| Crystal | Space group | System | observed | Theory | Remark | Result |
|---|---|---|---|---|---|---|
| hexagonal phosphorus trifluoride | P63 | at 1 GPa | - | r2SCAN+D3(BJ) | doubtful | hole conductivity effective mass (directional harmonic mean) 7.147 mₑ |
| Nb2S5 | Pnma | - | - | GGA-PBEsol | doubtful | hole conductivity effective mass (directional harmonic mean) 1.332 mₑ |
| monoclinic AsClTe | C2/m | - | - | r2SCAN+D3(BJ) | doubtful: the gap is so narrow that the bands may be inverted | hole conductivity effective mass (directional harmonic mean) 0.529 mₑ |
| triclinic C10H12P2O4 | P-1 | at 2 GPa | - | r2SCAN+D3(BJ) | - | hole conductivity effective mass (directional harmonic mean) 1.705 mₑ |
| hexagonal Ba3C3N3Rh | P63/m | at 2 GPa | - | GGA-PBEsol | - | hole conductivity effective mass (directional harmonic mean) 1.185 mₑ |
| tetragonal BrLaO2Sn | I4mm | - | - | TASK | - | hole conductivity effective mass (directional harmonic mean) 1.555 mₑ |
| trigonal CaCsFeH6Rb | P3m1 | - | - | LDA | doubtful: the gap is so narrow that the bands may be inverted | hole conductivity effective mass (directional harmonic mean) 5.576 mₑ |
| 1T-tin diselenide | P-3m1 | +1.5% biaxial strain in the (10-10) plane, other dimensions held | - | MS-PBEl | - | hole conductivity effective mass (directional harmonic mean) 0.465 mₑ |
| tetragonal Br5Cs2HfI | I4mm | +2% biaxial strain in the (110) plane | - | r²SCAN | - | hole conductivity effective mass (directional harmonic mean) 1.002 mₑ; energy difference ΔE with respect to the unstrained lattice 1.304 meV/atom; average in-plane stress (σxx + σyy)/2 (tensile > 0) 0.290 GPa |
| orthorhombic Ba3O4Pb | Cmmm | - | - | MGGAC | - | hole conductivity effective mass (directional harmonic mean) 0.767 mₑ |
| orthorhombic Mg3MnO4 | Cmmm | - | - | mTASK | doubtful | hole conductivity effective mass (directional harmonic mean) 2.747 mₑ |
| monoclinic In3S4SbTe2 | Cm | - | - | r²SCAN | doubtful | hole conductivity effective mass (directional harmonic mean) 1.078 mₑ |
| Ag6AsPS6 | R3 | - | - | vdW-DF2 | - | hole conductivity effective mass (directional harmonic mean) 0.800 mₑ |
| 6H-silicon carbide | P63mc | +1.5% shear strain between [1-100] and [11-20] | SiC (6H, P63mc): hole mass = 1 m_e (p-type, Hall measurements) | GGA-PBEsol | - | hole conductivity effective mass (directional harmonic mean) 0.705 mₑ; median optical transition energy 7.183 eV; energy difference ΔE with respect to the unstrained lattice 1.381 meV/atom; shear stress τ 2.821 GPa |
| orthorhombic Ba4BiI5 | Immm | +3.38% shear strain between [010] and [001] | - | GGA-PBEsol | - | hole conductivity effective mass (directional harmonic mean) 0.504 mₑ; energy difference ΔE with respect to the unstrained lattice 0.667 meV/atom; shear stress τ 0.134 GPa |
| monoclinic Cl4CsK2Tl | P2/m | - | - | r²SCAN | - | hole conductivity effective mass (directional harmonic mean) 1.856 mₑ; median optical transition energy 9.504 eV |
| CaLa2SnO6 | R-3 | - | - | LDA | - | hole conductivity effective mass (directional harmonic mean) 1.272 mₑ |
| rhombohedral As2Cu3K2Rb | R-3m | - | - | LDA | doubtful | hole conductivity effective mass (directional harmonic mean) 0.910 mₑ |
| triclinic C6H12N2S4 | P-1 | at 1 GPa | - | HISS | doubtful | hole conductivity effective mass (directional harmonic mean) 1.705 mₑ |
| hexagonal molybdenum diselenide | P-6m2 | at 2 GPa | MoSe2 (phase not stated): hole mass = 0.75 m_e (monolayer, spin-resolved, heavier of two spin-split valence bands) | LDA (VWN) | - | hole conductivity effective mass (directional harmonic mean) 1.008 mₑ |
| scheelite-type lutetium orthovanadate | I41/a | -3.6% biaxial strain in the (110) plane, other dimensions held | - | GGA-PBEsol | doubtful | hole conductivity effective mass (directional harmonic mean) 1.719 mₑ |
| monoclinic C10H8N2S2 | P21/c | at 1 GPa | - | r2SCAN+D3(BJ) | - | hole conductivity effective mass (directional harmonic mean) 1.147 mₑ |
| tetragonal Cs3O4Tc | I-42m | - | - | GGA-PBEsol | doubtful | hole conductivity effective mass (directional harmonic mean) 3.593 mₑ |
| monoclinic Mg6SeTe5 | C2/m | -3.6% uniaxial strain along [010] | - | WC | doubtful: the gap is so narrow that the bands may be inverted | hole conductivity effective mass (directional harmonic mean) 0.293 mₑ |
| monoclinic indium germanate | - | +1.5% shear strain between [001] and [010] | - | r2SCAN+D3(BJ) | doubtful | hole conductivity effective mass (directional harmonic mean) 1.404 mₑ |
| cubic calcium metasilicate perovskite | - | -2.25% biaxial strain in the (001) plane | - | TPSS | doubtful | hole conductivity effective mass (directional harmonic mean) 0.892 mₑ |
| orthorhombic calcium orthostannate | Pbam | - | - | GGA-PBEsol | doubtful | hole conductivity effective mass (directional harmonic mean) 1.927 mₑ |
| MgPb2S2Se | I4mm | - | - | r²SCAN | - | hole conductivity effective mass (directional harmonic mean) 0.314 mₑ |
| tetragonal MgP2Pb | I-42d | +2.4% uniaxial strain along [001], other dimensions held | - | GGA-PBEsol | - | hole conductivity effective mass (directional harmonic mean) 0.125 mₑ; median optical transition energy 2.365 eV; energy difference ΔE with respect to the unstrained lattice 3.333 meV/atom; axial stress under uniaxial loading (tensile positive) 1.715 GPa |
| tetragonal AsMg2Na2P | P-4m2 | on the lattice of Na2Cd2AsP | - | PBEsol+D3 | - | hole conductivity effective mass (directional harmonic mean) 0.269 mₑ |
| monoclinic AgSe2Y | C2/m | +3% biaxial strain in the (100) plane, other dimensions held | - | SCAN+rVV10 | - | hole conductivity effective mass (directional harmonic mean) 0.675 mₑ |
| AlB4N5 | I-4m2 | -0.5% biaxial strain in the (100) plane | - | LAK | - | hole conductivity effective mass (directional harmonic mean) 0.965 mₑ; energy difference ΔE with respect to the unstrained lattice 1.092 meV/atom; average in-plane stress (σxx + σyy)/2 (tensile > 0) -4.504 GPa |